PdZrGe2 [P4/nmm]; DFT-HSE06; bulk modulus B 128 GPa